- InGa3Sb3As in Cm: DFT (LDA) average volume per atom 28.1 Å3/atom
- Ba2LaRuO6 in R-3, +2% uniaxial strain along [0001]: DFT-HSE06 (remark: not the ground state) lowest zone-centre optic mode frequency (negative when imaginary) -37.09 cm⁻¹
- SrPdCuZn in R3m: BLYP average volume per atom 23.2 Å3/atom
- S₂V in R3m, #160, -3.6% [1-100] uniaxial strain: DFT (LDA) (remark: doubtful) axial stress under uniaxial loading (tensile positive) -6.988 GPa
- Tl2H2I3Br in Fmm2: DFT-r2SCAN average volume per atom 32.8 Å3/atom
- Hf₃O₈Sr₂ in C2/m, #12: DFT-PBEsol formation energy per atom -3.40 eV/atom
- CuLaMg₂ in F-43m, #216: MACE-MPA-0 (machine-learned potential) formation energy per atom -0.10 eV/atom
- BiCl₆In in P312, #149: vdW-DF average volume per atom 30.0 Å3/atom
- Al₂CuPt in Cmmm, #65: DFT-HSE06 θD from the mean sound velocity 334.4 K
- Hf₂N₂S in I4/mmm, #139: DFT-HSE06 theoretical Eg 2.54 eV
- HfO₆Sr₂Zr in I4/m, #87: r2SCAN+D3(BJ)-ATM formation energy per atom -3.66 eV/atom
- Al₄Rh₃Ru in Pmmm, #47: TPSS electronic density of states near the Fermi level (within about 0.2 eV) 0.174 states/eV per atom
- I₂SeSr₂ in P-3m1, #164, at the lattice parameters of Sr₂TeI₂: HSE06+D3 (remark: without LO-TO splitting) top zone-centre optical mode 151 cm⁻¹
- theta-MnN in I4/mmm, #139, +1.6% biaxial strain parallel to (001): PBEsol+DMFT long-time d-shell moment in the paramagnet (maximum over sites) 3.761 Bohr magnetons, largest equal-time local magnetic moment of any d shell 3.928 Bohr magnetons
- LaNa₂S₃ScSe in Pm, #6, +1% biaxial strain parallel to (010): r2SCAN50 theoretical Eg 5.35 eV
- CdO₅Zn₄ in R3m, #160: PET-OMAD-S (machine-learned potential) bulk modulus B0 132 GPa